{"compound": "[In(C₃H₅O₃)(H₂O)₄]²⁺ complex in water", "system": "octahedral, singlet, ligand bound by 1 alcohol OH and 1 carboxyl O, protonated at coordinated alcohol O; ligand, in any protonation state: L-lactate", "method": "B3LYP-D4/C-PCM with no outer waters", "harmonic wavenumber of the highest-frequency mode [cm^-1]": 3794}
{"compound": "[Hf(C₃H₆NO₂)(OH)₃(H₂O)](aq)", "system": "distorted octahedral, singlet, ligand bound by 1 amine N and 1 carboxyl O; ligand, in any protonation state: L-alaninate", "method": "B3LYP-D4/C-PCM with no outer waters", "harmonic wavenumber of the highest-frequency mode [cm^-1]": 3856}